Crystal & Theory & Remark & Valence offset (film less substrate) [eV] & Conduction offset (film less substrate) [eV] \\
\hline
Fm-3m CsF(100) on I4/mmm Ba3In2O6(001) & r2SCAN+rVV10 with HSE06 band edges & - & -2.77 & 2.46 \\
I-42d AgAlTe2(101) on F-43m GaN(110) & r2SCAN+rVV10 with HSE06 band edges & - & 1.39 & 0.351 \\
hexagonal MnTe(0001) grown on cubic ZnSe(111)A & r2SCAN+rVV10 with HSE06 band edges & - & 1.72 & 0.443 \\
orthorhombic PrScO3(001) grown on rhombohedral SrCN2(01-12), lattice match 2 & r2SCAN+rVV10 with HSE06 band edges & 4f levels left out & -0.834 & 0.824 \\
orthorhombic CsS(101) grown on cubic MnSe(100) & r2SCAN+rVV10 with HSE06 band edges & - & -1.56 & -1.05 \\
trigonal Nd2O2Se(0001) grown on tetragonal CuGaSe2(101) & r2SCAN+rVV10 with HSE06 band edges & 4f levels left out & -0.426 & 1.19 \\
P4/nmm Bi2OS2(001) on F-43m InSb(100), fit 2 & r2SCAN+rVV10 with HSE06 band edges & - & -1.47 & -0.619 \\
C2/m SrBi2O4(100) on P42/nmc HfO2(100) & r2SCAN+rVV10 with HSE06 band edges & - & 0.516 & -2.26 \\
hexagonal GaN(0001)B grown on cubic BP(111)A, lattice match 2 & r2SCAN+rVV10 with HSE06 band edges & - & -2.11 & -0.860 \\
C2/c Ta2O5(100) on Cmce BaSiN2(010) & r2SCAN+rVV10 with HSE06 band edges & - & -4.14 & -3.59 \\
F-43m GaAs(110) on Fm-3m CrN(100) & r2SCAN+rVV10 with HSE06 band edges & - & 0.275 & -0.0378 \\
tetragonal RbN3(101) grown on tetragonal YPO4(110) & r2SCAN+rVV10 with HSE06 band edges & - & 2.04 & -0.270 \\
cubic AgBr(100) grown on cubic BaO(100), lattice match 2 & r2SCAN+rVV10 with HSE06 band edges & - & 0.0840 & -1.20 \\
tetragonal PbTiO3(100) grown on rhombohedral BaTiO3(11-20) & r2SCAN+rVV10 with HSE06 band edges & - & 1.25 & 0.438 \\
tetragonal NiSi3P4(102) grown on tetragonal ZrO2(001), lattice match 3 & r2SCAN+rVV10 with HSE06 band edges & - & 3.88 & -0.904 \\
orthorhombic FeAs2(001) grown on cubic HfO2(111) & r2SCAN+rVV10 with HSE06 band edges & - & 2.73 & -1.38 \\